Crystal & System & Functional & Remark & Energy relative to N on the surface [eV] \\
\hline
interstitial nitrogen impurity just beneath the (10-11) face of ruthenium & 10.6 N/nm² adlayer (7 per cell), weakest-bound atom placed in its most stable position at most 2.15 Å beneath the surface, all others adsorbed & rev-vdW-DF2 & this method missed its lab check on pure metals; reference state: metastable, as a structure with two adatoms bonded lies lower & 0.21 \\